Computed values

With r2SCAN+SOC, we obtain for In substituting for Hg in K2HgSiTe4 in I-42m (1 in 4) a substitution energy of -0.1 eV.

With r2SCAN+rVV10+SOC, we obtain for a substitutional Sn impurity at the Ga site in ordered In0.25Ga0.75P0.25Sb0.75 in R3m, no. 160 (1/12 substitution) (remark: doubtful: it includes the strain energy of another functional's geometry) a substitution energy of 1.1 eV.

Calculations on Ca6Si2SO in C2/m with r²SCAN yield a mean electron effective mass of 0.26 m_e.

With HISS, we obtain for the (110) surface of RbSb2 in C2/m (8.0 Å film) (remark: doubtful: it includes the strain energy of another functional's geometry) a surface energy of 0.4 J/m2.

Calculations on ZrMo2Ga4 in I4/mmm, no. 139 with r2SCAN-L yield a formation energy of -0.3 eV/atom.

Calculations on the (10-10) face of La2Fe3 in P-3m1, no. 164 (7.0 Å thick layer) with PBEsol+DMFT yield a largest lasting moment of a d shell in the paramagnet of 1.448 μB, a largest instantaneous moment of a d shell of 2.198 μB and a mass enhancement of the quasiparticles of 2.459.

With GGA-PBEsol, we obtain for the (100) face of VCo3Ni4 in I4/mmm, no. 139 (8.6 Å thick layer) (remark: doubtful) a work function of 4.8 eV.

With HSE, we obtain for the neutral Si self-interstitial in Zr2IrPt3Si4 in P-4m2, no. 115 (pure-element reservoirs, 40-atom supercell) (remark: doubtful: it includes the strain energy of another functional's geometry) a formation energy of 3.7 eV.

With PBEsol+SOC, we obtain for CaCuPtO4 in Imma, no. 74 a largest spin moment on one atom of 0.540 μB and a largest orbital moment on one atom, in size of 0.028 μB.

Calculations on neutral O at an interstitial site in HfTi3VN5 in Cm, no. 8 (pure-element reservoirs, 30-atom supercell) with HSE (remark: doubtful: it includes the strain energy of another functional's geometry) yield a formation energy of 1.2 eV.

With PET-OMat-S (machine-learned potential), we obtain for Fe2CoPt2Ni in P4mm a volume of 13 Å³/atom.

With HSE12s, we obtain for the (010) surface of Nb5Cr in Cmmm (6.7 Å film) (remark: doubtful) a density of states within about 0.2 eV of the Fermi level of 0.938 states/eV per atom.